First-principles data

r2SCAN run on Zn4Be2S2TeSe3 (C2, no. 5) (remark: without LO-TO splitting) finished: highest Γ-point phonon frequency = 513 cm-1
PBEsol run on anti-CdI2-type W2C finished: theoretical VBM–CBM gap = 0.00 eV; vs experiment: W2C (hexagonal): band gap 0 eV (a metal, no gap)
PBEsol run on Ag2MgGeTe4 (I-42m, no. 121) finished: V/N = 31.1 Å³/atom
GLLB-SC run on ZnSiN2 (R-3m, no. 166) finished: theoretical minimum vertical band gap = 4.476 eV